Calculated properties

r2SCAN+rVV10 predicts that the etch step *CuF + *F → CuF2(g) (the Cu is an adatom, and takes F from the terrace) on Cu(111) with 4.6 F per nm² on its terrace (0.88 nm² cell) (remark: not checked against measurements) has a surface reaction energy before product desorption of -0.42 eV.
transition-state theory with Eckart tunneling on ωB97M-V//ωB97X-D3(BJ) predicts that the gas-phase reaction Hf(CH3O)3Cp + SiF(OH)(OSiH3)2 → Hf(OSiF(OSiH3)2)(CH3O)3 + CpH (second reactant: a molecular model of a silanol beside a fluoride; surface modeled: silica) (remark: not checked against measurements) has a log₁₀[k∞(100 °C)/(cm³ molec⁻¹ s⁻¹)] of -21.8, a log₁₀[k∞(200 °C)/(cm³ molec⁻¹ s⁻¹)] of -21.2, a log₁₀[k∞(300 °C)/(cm³ molec⁻¹ s⁻¹)] of -20.7 and a log₁₀[k∞(400 °C)/(cm³ molec⁻¹ s⁻¹)] of -20.3.
PBEsol on r2SCAN geometries predicts that an excess Ru atom in non-crystalline La2Si2O7 (charge -1, Fermi level at mid-gap, mean over cells' lowest sites) (remark: not checked against measurements; a learned potential made the glass) has an E_sol vs. bulk Ru of 4.78 eV and a solution energy relative to a free Ru atom of -2.99 eV.
rev-vdW-DF2 predicts that an adlayer of N(CH3)2 on Si-terminated tetragonal WSi2(112) (1.24 nm² cell) (remark: not checked against measurements; the surface itself rearranges) has an adlayer formation energy per adsorbate at 5.6 nm⁻², from CH4(g), NH3(g) and H2(g) of 1.06 eV and an adlayer formation energy per adsorbate at 6.4 nm⁻², from CH4(g), NH3(g) and H2(g) of 1.35 eV.